DFT results

oxygen dangling bond (two aluminum neighbors) with added hydrogen close to the interface of amorphous Al₂O₃ on single-layer WSe₂, distance from interface 1 into the amorphous Al₂O₃: 1.3 Å by r2SCAN+rVV10 (remark: one site in one model; this method missed its lab check) → relaxed O-H bond length, charge 0 0.974 angstrom, harmonic-approximation O-H stretch wavenumber ν̃ at q = 0 3629 cm⁻¹, anharmonic O-H stretch vibration wavenumber, q = 0 3446 cm⁻¹, harmonic O-D stretching-mode wavenumber in the 0 charge state 2642 cm⁻¹, anharmonic O-D stretch wavenumber at charge state 0 2545 cm⁻¹